Simulation summary

r2SCAN+D3(BJ) predicts that trigonal TaWS₂Se₂ (space group #156) has an electronic DOS in a window of about ±0.2 eV centered on the Fermi energy of 0.416 states/eV per atom.